First-principles data

HSE06 gives S on O's site next to Zr on Hf's site in monoclinic HfO2 in P21/c (in its lowest form at each charge) (remark: its two charges lie on unlike sites or axes; not checked against measurements) a transition level above the valence band top at a hydrostatic volume change of -1.5% (+2/0) of 2.019 eV, a transition level above the valence band top at a hydrostatic volume change of +1.5% (+2/0) of 2.075 eV, a transition level above the valence band top at -2% biaxial strain in the (001) plane (+2/0) of 2.184 eV, a transition level above the valence band top at +2% biaxial strain in the (001) plane (+2/0) of 1.977 eV, a transition level above the valence band top at -1% strain under uniaxial stress along [100] (+2/0) of 2.049 eV and a transition level above the valence band top at +1% strain under uniaxial stress along [100] (+2/0) of 2.042 eV.
HSE06 predicts that F on O's site next to Mg on Al's site in θ-Al2O3 in C2/m (in its lowest form at each charge) (remark: the supercell may bias an open shell's anisotropy; not checked against measurements) has a transition level above the valence band top at a hydrostatic volume change of -1.5% (+1/0) of 0.135 eV, a transition level above the valence band top at a hydrostatic volume change of +1.5% (+1/0) of 0.181 eV, a transition level above the valence band top at -2% biaxial strain in the (001) plane (+1/0) of 0.135 eV, a transition level above the valence band top at +2% biaxial strain in the (001) plane (+1/0) of 0.185 eV, a transition level above the valence band top at -1% strain under uniaxial stress along [100] (+1/0) of 0.158 eV and a transition level above the valence band top at +1% strain under uniaxial stress along [100] (+1/0) of 0.157 eV.